formula	functional	E − E_initial [eV]
Si: silicon with 1 Cu and 2 H added, and 1 Si removed, in charge state −1, structure eef94e	r2SCAN	-2.16